crystal  space group  method  result
Pd-Pt-Zn compound Pd5Pt6Zn  Immm  r²SCAN  ε2 at 0.5 eV excluding the intraband (Drude) term 147; ε2 at 0.75 eV excluding the intraband (Drude) term 82; ε2 at 1 eV excluding the intraband (Drude) term 58; ε2 at 1.25 eV excluding the intraband (Drude) term 42; ε2 at 1.5 eV excluding the intraband (Drude) term 32; ε2 at 2 eV excluding the intraband (Drude) term 20
Sr-Ca-Pd compound SrCa2Pd  Pnma  r²SCAN  ε2 at 3 eV excluding the intraband (Drude) term 4.0; ε2 at 5 eV excluding the intraband (Drude) term 2.2
Ba2Zn4In3Ge (barium zinc indium germanide)  P-4m2  r²SCAN  ε2 at 0.5 eV excluding the intraband (Drude) term 79; ε2 at 0.75 eV excluding the intraband (Drude) term 36; ε2 at 1 eV excluding the intraband (Drude) term 24; ε2 at 1.25 eV excluding the intraband (Drude) term 22; ε2 at 1.5 eV excluding the intraband (Drude) term 18; ε2 at 2 eV excluding the intraband (Drude) term 17
Ca-Mg-Sn compound CaMg4Sn2  P42/mnm  r²SCAN  ε2 at 0.5 eV excluding the intraband (Drude) term 38; ε2 at 0.75 eV excluding the intraband (Drude) term 31; ε2 at 1 eV excluding the intraband (Drude) term 24; ε2 at 1.25 eV excluding the intraband (Drude) term 24; ε2 at 1.5 eV excluding the intraband (Drude) term 27; ε2 at 2 eV excluding the intraband (Drude) term 28
La-Ni-Rh-Ga compound La2Ni3RhGa4  P-4m2  r²SCAN  ε2 at 0.5 eV excluding the intraband (Drude) term 84; ε2 at 0.75 eV excluding the intraband (Drude) term 60; ε2 at 1 eV excluding the intraband (Drude) term 43; ε2 at 1.25 eV excluding the intraband (Drude) term 24; ε2 at 1.5 eV excluding the intraband (Drude) term 17; ε2 at 2 eV excluding the intraband (Drude) term 20
Ca2Ir2O7 (calcium iridium oxide)  Fd-3m  r²SCAN  ε2 at 0.5 eV excluding the intraband (Drude) term 39; ε2 at 0.75 eV excluding the intraband (Drude) term 35; ε2 at 1 eV excluding the intraband (Drude) term 20; ε2 at 1.25 eV excluding the intraband (Drude) term 8.0; ε2 at 1.5 eV excluding the intraband (Drude) term 2.8; ε2 at 2 eV excluding the intraband (Drude) term 0.71
Sr-Zn-Al compound Sr2Zn15Al2  R-3m  r²SCAN  ε2 at 3 eV excluding the intraband (Drude) term 14; ε2 at 5 eV excluding the intraband (Drude) term 3.4
Cu2MgMnS4 (copper magnesium manganese sulfide)  I-42m  r²SCAN  ε2 at 3 eV excluding the intraband (Drude) term 4.1; ε2 at 5 eV excluding the intraband (Drude) term 2.7
Fe2AlSi (iron aluminum silicide)  Pm-3m  r²SCAN  ε2 at 0.5 eV excluding the intraband (Drude) term 12; ε2 at 0.75 eV excluding the intraband (Drude) term 5.9; ε2 at 1 eV excluding the intraband (Drude) term 4.6; ε2 at 1.25 eV excluding the intraband (Drude) term 6.1; ε2 at 1.5 eV excluding the intraband (Drude) term 9.1; ε2 at 2 eV excluding the intraband (Drude) term 17
Yb4As2O  I4/mmm  r²SCAN  ε2 at 3 eV excluding the intraband (Drude) term 4.9; ε2 at 5 eV excluding the intraband (Drude) term 8.3
CuAuSb  P4/nmm  r²SCAN  ε2 at 0.5 eV excluding the intraband (Drude) term 45; ε2 at 0.75 eV excluding the intraband (Drude) term 30; ε2 at 1 eV excluding the intraband (Drude) term 16; ε2 at 1.25 eV excluding the intraband (Drude) term 24; ε2 at 1.5 eV excluding the intraband (Drude) term 30; ε2 at 2 eV excluding the intraband (Drude) term 27
Ni6Zn5Ge  Immm  r²SCAN  ε2 at 0.5 eV excluding the intraband (Drude) term 70; ε2 at 0.75 eV excluding the intraband (Drude) term 28; ε2 at 1 eV excluding the intraband (Drude) term 18; ε2 at 1.25 eV excluding the intraband (Drude) term 16; ε2 at 1.5 eV excluding the intraband (Drude) term 18; ε2 at 2 eV excluding the intraband (Drude) term 13